When a complex of a substitutional zinc impurity and a substitutional zinc impurity in diamond cubic silicon (spin state with total moment 1 μB for defect charge -1 and 0 μB for defect charge -2) is calculated with HISS (remark: such values missed their lab check), the Franck–Condon relaxation energy in charge state -1 after a vertical transition from charge state -2 is 0.06 eV, the Huang–Rhys factor on the q = -1 potential energy surface, starting from the q = -2 structure is 2.7, the ħΩ (charge -1, -1/-2 configuration coordinate) is 22 meV, the Franck–Condon relaxation energy in charge state -2 after a vertical transition from charge state -1 is 0.07 eV, the Huang–Rhys factor on the q = -2 potential energy surface, starting from the q = -1 structure is 3.1 and the ħΩ (charge -2, -1/-2 configuration coordinate) is 24 meV.
We ran r2SCAN ΔSCF on r2SCAN+rVV10 geometries on a Ta atom (bonded to 5 Cl, and to 3 Co of the surface) of intact adsorbed TaCl5 on bare Co(0001) surface (adsorption density 1.19 nm⁻²) (remark: its lab check passed, but had no case like this; its calibration, in a metal, may not carry over; about the mean of a spin-split line; less sure for a transition metal in a compound) and found that its Ta 4f7/2 binding energy (referenced to the Fermi level, calibrated to one measured line) is 24.01 eV.
When a Ga vacancy near the interface of an Al2SiO5 layer on a GaN(0001) substrate (in GaN, 3.5 Å from interface 1 (GaN (0001), Ga face, against Al2SiO5), 4 N neighbours) is calculated with TASK (remark: one site in one model; the defect moves or rebonds away from this site; includes a wider rearrangement of the stack; not converged with the cell's size; the same calculation in HSE06 missed its lab check), the defect effective U parameter centered on charge state +2 is 0.90 eV and the defect effective U parameter centered on charge state +1 is -0.29 eV.
We ran r²SCAN on a V_O filled by two H in amorphous Ga-Zn-O, Ga:Zn = 1:5 (remark: a learned potential made the glass; not checked against measurements; the RPA puts such levels lower in energy) and found that its std. dev. of the charge-state transition level ε(+2/0) over sites is 0.29 eV and its standard deviation among sites of the charge-state transition level (+2/0), after any energetically downhill hop in either charge state is 0.28 eV.
When the reaction Ge-H* + AlCl3 → Ge-AlCl2* + HCl (ligand exchange on a hydrogen-ended surface) on H-saturated Ge(100)-(2×1) dimer surface, one H per dimer atom (A = 1.28 nm² per surface cell) is calculated with r2SCAN+rVV10 (remark: other bonds change too), the Al–Ge distance for the bond formed in the reaction, in the product is 2.42 Å.
When a surface Ir atom (bonded to 9 Ir, and to Ga of the adsorbate; level with the adsorbate-free surface's top heavy atom; one of 3 alike) beside reacted GaEt3 (split into C2H5Ga (on Ir) and 2 × C2H5 (on Ir)) on bare Ir(111) surface (adsorption density 0.98 nm⁻²) is calculated with r2SCAN+rVV10 (remark: other products may be lower), the shortest Ir–Ir bond is 2.66 Å, the maximum Ir–Ir bond length is 2.78 Å and the surface–adsorbate Ir–Ga bond length is 2.54 Å.
We ran r2SCAN+rVV10//rev-vdW-DF2 on Ru(hfac)2(CO)2 adsorbed on Ru(0001) precovered with 12.6 Si per nm² (1.59 nm² cell, hfac: hexafluoroacetylacetonate) (remark: the same calculation in rev-vdW-DF2 missed its lab check on clean surfaces; an adsorbed state may be short-lived; the layer has a lower arrangement that the search missed; the search may have missed a lower arrangement of the layer; the clean surface was searched harder than the layer) and found that its adsorption energy relative to that on the clean surface (positive = destabilized) is 2.97 eV.
We ran RPBE on rescaled rev-vdW-DF2 geometries on Al-terminated NiAl(100) with one Al atom in the surface plane replaced by B (remark: the same calculation in rev-vdW-DF2 missed its lab check on pure metals; the clean slab may be magnetic) and found that its substitution energy E_sub with BH3 gas minus 3/2 H2 as the B reservoir and solid Al as the Al reservoir is 0.17 eV.
When water attack on cluster-modeled SiO2 (Si(OH)F2-OSiH3) with Si-O bond rupture in aqueous solution (in neat water with 2 additional explicit waters, associative route) is calculated with PBE0-D3(BJ)/SMD//B3LYP-D4 (remark: this method missed its lab check; the change with temperature is unreliable), the log10 of the per-bond transition state theory rate in s⁻¹ at 80 °C in pure H2O is 3.4 and the log10 of the per-bond transition state theory rate in s⁻¹ at 160 °C in pure H2O is 3.6.
When the reaction HfHNF* → HfHN* + F* on Hf/N-terminated HfN(100) is calculated with RPBE//rev-vdW-DF2, the Ea from the adsorbed reactant is 1.16 eV.
When one excess Ru atom in hexagonal vanadium nitride (VN) (P-6m2, #187) (on a V site, having kicked out the V atom) is calculated with r²SCAN, the QTAIM atomic charge q(Ru) is 0.53 e, the Ru site moment, m(Ru) is 0 μB, the Ω_rel is 21.9 Å^3, the minimum Ru-N distance is 1.95 Å and the minimum Ru-V distance is 2.13 Å.
When P on N's site next to a vacancy of Ga in wurtzite GaN (P63mc) (net spin 1 μB at charge 0 and 0 μB at charge -1) is calculated with r²SCAN (remark: the same atoms are lower as another defect; it has rearranged away from the named sites; one charge would lose its carrier to a band; from an extrapolated curve; such values missed their lab check), the Franck–Condon relaxation energy in charge state -1 after a vertical transition from charge state 0 is 2.55 eV.
We ran G0W0@ωB97X-D3(BJ)//ωB97X-D3(BJ) on gaseous InMe2(O2CH) (name: (formato)dimethylindium) (remark: not checked against measurements) and found that its BE of occupied level 14 (levels counted from the highest, degeneracies grouped) is 30.3 eV and its BE of occupied level 15 (levels counted from the highest, degeneracies grouped) is 33.2 eV.
We ran r2SCAN+rVV10//rev-vdW-DF2 on AlCl2(ads) → AlCl(ads) + Cl(ads) on Rh(111) with a preadsorbed AlCl density of 9.9 nm⁻² (in-plane cell area 1.01 nm²) (remark: this method puts whole depositions too far uphill; an adsorbed state may be short-lived; the layer rearranges into a higher form than its reference, and a lower one may exist; the slab's lower magnetic state isn't used) and found that its reaction energy at infinite separation of the adsorbed species is 2.10 eV.
When tetragonal (P42/nmc) Hf0.5Zr0.5O2 with K on 6.25% of the cation sites and compensating vacancies on 4.69% of the O sites (stress-free, one quasi-random Hf15Zr15K2O61 cell) is calculated with LDA (remark: the same calculation in r2SCAN+rVV10 missed its lab check; the tetragonal cell is distorted, and is tetragonal only on average), the average clamped static dielectric constant is 28.9, the lowest principal static κ at fixed strain is 23.6, the middle principal static relative permittivity at fixed strain is 25.9 and the largest principal low-frequency dielectric constant, clamped (fixed strain) is 37.2.
When a Ga atom (neighbours O at 1.82, 1.86, 1.89 and 1.94 Å; nearest metal In at 3.01 Å; 1.73 Å from the defect) at an O vacancy (charge +2; the missing O was bonded to 3 Ga; nearest metals Ga at 1.7 Å, Ga at 2.3 Å, Ga at 2.3 Å, Ga at 3.4 Å and Ga at 3.6 Å) in In-Ga-Zn oxide (amorphous, 1:4:1 metal atomic ratio) is calculated with HSE06 ΔSCF on r2SCAN geometries (remark: not checked against measurements; a learned potential made the glass; without the cell's charged background, about 0.2 eV higher per unit of positive charge), the ΔBE(Ga 2p) relative to the Ga mean in the defect-free film is 0.41 eV.